Calculated properties

formula, space group, system, theory, remark, result
beta-Si3N4, P63/m, "interstitial Au, charge +1, atom: Au with 9 N at 2.37 to 2.86 Å and 3 Si at 2.74 Å, part of the defect", PBEsol ΔSCF on r2SCAN geometries, "such values missed their lab check, which had only other elements; the frozen core may make Au's shifts too large", Au 4f core-level binding energy shift relative to substitutional Au on the Si site in charge state -3 2.69 eV
silicon, -, "complex of substitutional Au and a native Si interstitial, charge -1, atom: Au with 5 Si at 2.29 to 2.58 Å, part of the defect", r2SCAN ΔSCF, "such values missed their lab check, which had only other elements; the reference defect: the ground state's spin is unsure; one k-point can split like atoms by about 0.3 eV; the frozen core may make Au's shifts too large; less sure, as charge may have moved towards the hole", Au 4f core-level binding energy shift relative to substitutional Au on the Si site in charge state -1 -0.15 eV; final-state contribution to the Au 4f core-level shift relative to Au on the Si site in charge state -1 0.15 eV